## amorphous Si₃N₄ surface with 4.3 NH₂ nm⁻² and 4.3 NH nm⁻², reaction N-H* + Mn(EtCp)2 → N-Mn(EtCp)* + EtCpH (Mn(EtCp)2 = bis(ethylcyclopentadienyl)manganese), A = 1.16 nm², P = 10 Pa
transition-state theory on HSE06-D3(BJ)//r2SCAN+rVV10 results
remark: not checked against measurements; includes a change of spin, on which the methods differ by about 1 eV; its edge-sharing tetrahedra may be unusually reactive; one patch of a glass that a learned potential made; the slab has a lower form
−kB d ln k_des/d(1/T) of the gaseous product at 250 °C: 0.80 eV

## TiN (100), bare, reaction 2 SiC4H11O3* → SiC4H12O3* + C4H9 + SiHO3* at a full inhibitor layer of butyltrihydroxysilane (bound by Si(nBu)(OH)3 → SiC4H11O3* + ½ H2; 5.6 per nm²), supercell area of 1.78 nm²
transition-state theory on optB88-vdW//r2SCAN+rVV10 results
remark: r2SCAN+rVV10 missed its lab check on layers' densities and losses; other bonds change too; with estimated vibrations
kB T² d ln k_fwd/dT at 250 °C: 3.19 eV
log10 of the forward rate constant in s⁻¹ at 250 °C: -17.1
lg(rf / s⁻¹) per site, reverse reaction excluded, T = 250 °C: -17.1

## a-SiO₂ (4.1 OH/nm²), tricarbonyl(trimethylenemethane)ruthenium adsorbed on a full inhibitor layer of benzoic acid (bound by PhCOOH + OH* → C7H5O2* + H2O; 3.4 per nm²), less one molecule per cell,, supercell area of 1.45 nm²
transition-state theory on rev-vdW-DF2//r2SCAN+rVV10 results
remark: not checked against measurements; one patch of a glass that a learned potential made; the slab has a lower form; with estimated vibrations
Arrhenius parameter Ea of molecular desorption at 250 °C: 0.64 eV
log10 of the first-order rate constant for molecular desorption in s⁻¹ at 150 °C: 9.9
log10 of the first-order rate constant for molecular desorption in s⁻¹ at 250 °C: 11.3
log10 of the first-order rate constant for molecular desorption in s⁻¹ at 350 °C: 12.3

## W (110), bare, reaction [C4H9S]* + HfCp2Cl2 → Cl* + [C4H9S]Hf(C5H5)2Cl (HfCp2Cl2 = dichlorobis(cyclopentadienyl)hafnium) at a full inhibitor layer of butanethiol (bound by BuSH → C4H9S* + ½ H2; 6.1 per nm²), less one molecule per cell,, A = 1.48 nm², P = 10 Pa
transition-state theory on r2SCAN+rVV10 results
remark: not checked against measurements; from a constrained structure, not a true saddle; the reference layer relaxed to a lower form; with estimated vibrations
base-10 logarithm of the Arrhenius A factor for reaction from the adsorbed precursor state in s⁻¹ at 250 °C: 12.0
decadic logarithm of the rate coefficient in s⁻¹ for reaction out of the adsorbed state at 250 °C: -34.9

## W native oxide, modeled as a-WO₃ with 4.1 OH/nm², H2 adsorbed on a full inhibitor layer of ethanol (bound by EtOH + OH* → C2H5O* + H2O; 3.4 per nm²), supercell area of 1.46 nm²
HSE06-D3(BJ)//r2SCAN+rVV10 results
remark: r2SCAN+rVV10 missed its lab check on layers' densities and losses; one patch of a glass that a learned potential made
adsorption energy for molecular (undissociated) adsorption, negative if favorable: -0.12 eV

## Pt (111), bare, reaction [C5H4N]* + Ru(tmm)(CO)3 → [C5H4N]Ru(tmm)(CO)2* + CO (Ru(tmm)(CO)3 = tricarbonyl(trimethylenemethane)ruthenium) at a full inhibitor layer of pyridine (bound by pyridine → C5H4N* + ½ H2; 4.2 per nm²), less one molecule per cell,, supercell area of 1.67 nm²
optB88-vdW//r2SCAN+rVV10 results
remark: not checked against measurements; from a constrained structure, not a true saddle
transition-state energy relative to the separated reactants: 3.29 eV
barrier height measured from the adsorbed state: 4.01 eV

## a-HfO₂ (6.7 OH/nm²), tetrakis(tert-butoxo)hafnium adsorbed on a full inhibitor layer of ethanol (bound by EtOH + OH* → C2H5O* + H2O; 5.9 per nm²), less one molecule per cell,, supercell area of 1.19 nm²
rev-vdW-DF2//r2SCAN+rVV10 results
remark: not checked against measurements; crowded by its periodic images; one patch of a glass that a learned potential made
adsorption energy for molecular (undissociated) adsorption, negative if favorable: -0.95 eV

## amorphous Al2O3 with 7.2 OH per nm², carrying the product of O-H* + MoCp2H2 → O-MoH2(C5H5)* + CpH, H2 adsorbed, 1.11 nm² cell
transition-state theory on HSE06-D3(BJ)//r2SCAN+rVV10 results
remark: not checked against measurements; one patch of a glass that a learned potential made; the slab has a lower form
Arrhenius parameter Ea of molecular desorption at 250 °C: 0.03 eV
log10 of the first-order rate constant for molecular desorption in s⁻¹ at 150 °C: 12.4
log10 of the first-order rate constant for molecular desorption in s⁻¹ at 250 °C: 12.5
log10 of the first-order rate constant for molecular desorption in s⁻¹ at 350 °C: 12.5
log10 of the first-order rate constant for molecular desorption in s⁻¹ at 450 °C: 12.5

## molybdenum (110) surface with an ordered (2×1) oxygen adlayer in three-fold hollows at half-monolayer coverage, reaction Ru(EtCp)2 → C14H17Ru* + H* (by C-H scission, on the surface's metal atoms; Ru(EtCp)2 = bis(ethylcyclopentadienyl)ruthenium) at a full inhibitor layer of aniline (bound by aniline → C6H6N* + ½ H2; 3.9 per nm²), less one molecule per cell,, supercell area of 1.82 nm²
optB88-vdW//r2SCAN+rVV10 results
remark: not checked against measurements
transition-state energy relative to the separated reactants: 0.60 eV
barrier height measured from the adsorbed state: 1.57 eV
change in transition-state energy on inhibition, inhibited minus uninhibited, most favourable site on each surface: 0.98 eV
reaction energy to the adsorbed products, relative to the separated reactants: -0.08 eV

## ruthenium (0001) with 100% of its fcc hollows filled by adsorbed H, tetrakis(dimethylamido)hafnium adsorbed, supercell area of 1.01 nm²
rev-vdW-DF2//r2SCAN+rVV10 results
remark: not checked against measurements
adsorption energy for molecular (undissociated) adsorption, negative if favorable: -0.92 eV

## MoO₂(acac)2-exposed amorphous TiO₂ (4.1 OH·nm⁻²) carrying O-MoO₂(acac)* from reaction with O-H*, with Hacac released, reaction MoO2(acac)* + H2 → MoHO2* + Hacac, A = 1.46 nm², P = 10 Pa
transition-state theory on r2SCAN+rVV10 results
remark: not checked against measurements; a higher saddle may lie on the way; one patch of a glass that a learned potential made; the precursor's own reaction is doubtful
Ea(from adsorbed state, 250 °C) in the Arrhenius rate law: 1.60 eV
base-10 logarithm of the Arrhenius A factor for reaction from the adsorbed precursor state in s⁻¹ at 250 °C: 11.8
decadic logarithm of the rate coefficient in s⁻¹ for reaction out of the adsorbed state at 250 °C: -3.7
log kb (base 10, backward reaction, s⁻¹) at 250 °C: 7.1
log10 of the reactive sticking probability at 250 °C: -17.7

## Si(100)-(2×1), with one Cl on each dimer atom, reaction Cl* + Si3H8 → H* + SiH(SiH3)2Cl, 1.18 nm² cell, gas at 10 Pa
transition-state theory on optB88-vdW//r2SCAN+rVV10 results
remark: r2SCAN+rVV10 missed its lab check on sticking probabilities; with estimated vibrations
Ea(from adsorbed state, 250 °C) in the Arrhenius rate law: 1.54 eV
decadic logarithm of the rate coefficient in s⁻¹ for reaction out of the adsorbed state at 250 °C: -3.6
log kb (base 10, backward reaction, s⁻¹) at 250 °C: -2.5
log10 of the reactive sticking probability at 250 °C: -16.3